Calculations on La2ZnO4 (lanthanum zinc oxide) [Cmce, #64] with DD-r2SCANH with spin-orbit coupling yield an excess of the least direct gap over the band gap by DD-r2SCANH of 0.00 eV.
Calculations on KSn3As3 [Pnma] with an optimally tuned hybrid (PBE-based, with a spin-orbit correction) yield a calculated excess of the least direct gap over the band gap, by the optimally tuned hybrid of 0.23 eV.
Calculations on lutetium incorporated on the zirconium sublattice (Lu_Zr) in Pb5Zr4TiO15 (lead zirconium titanium oxide) [Cm, #8] with r2SCAN, against HSE06's band edges yield a defect's acceptor level, above the valence-band top of 0.32 eV and a defect's deepest level, from the nearer band edge of 0.32 eV.
Calculations on Mg5Se4S [Immm, #71] with DD-RSH-CAM with spin-orbit coupling yield a calculated excess of the least direct gap over the band gap by DD-RSH-CAM of 0.02 eV.
Calculations on CoNb2O6 (cobalt niobium oxide) [P42/mnm, #136] with r2SCAN+rVV10 yield a net moment of 0.00 μB/atom.
With GW (G0W0@r2SCAN), we obtain for SrCa3O4 [Pm-3m] (start: r²SCAN) a calculated band gap of 6.09 eV.
Calculations on the Mg-Cu compound MgCu3 [Pmmn, #59] with r²SCAN yield a net moment of 0.00 μB/atom.
Calculations on Na3BiMg2O6 (sodium bismuth magnesium oxide) [C2/m, #12] with r²SCAN yield a net moment of 0.00 μB/atom.
With r²SCAN, we obtain for the 4H-Ag (10-12) surface [P63/mmc, #194] a work function of 4.25 eV. In the lab, Ag (phase not stated) shows a work function of 4.26 eV (relatively uncertain value, photoemission).
Calculations on pyrochlore Sn2Nd2O7 with r2SCAN0 yield a density of 7.22 g/cm³ and an energy above competing phases of -126 meV/atom.
Calculations on La6Au2N [P21/c] with r²SCAN yield an energy of formation of -0.76 eV/atom.
Calculations on orthorhombic PdS2 [Pbca] (scheme: MBD-FI, parts: layers) with HSE06 without dispersion (on r2SCAN+rVV10's structures) yield an exfoliation energy in HSE06 without a dispersion term of -2.3 meV/Å².